| formula | symmetry | system | theory | ΔE_f [eV] |
|---|---|---|---|---|
| RuCo2PtAl4 | Cmmm | neutral Co vacancy, 32-atom cell, from the pure elements | SevenNet-0 (machine-learned potential) | 1.05 |